Computed values

At the r2SCAN level, Hf2NaN3 (P-3m1, trigonal) shows a mean lattice thermal conductivity at 300 K of 17.57 W/(m K), a lattice thermal conductivity across the c axis at 300 K of 23.82 W/(m K), a lattice thermal conductivity along the c axis at 300 K of 5.092 W/(m K) and a mean lattice thermal conductivity at 300 K with a single isotope of each element of 17.76 W/(m K).
According to MS-PBEl, Pd3Sc2Mg (P4/mmm, tetragonal) (under an applied pressure of 2.5 GPa) has a volume of 17.0 Å³ per atom.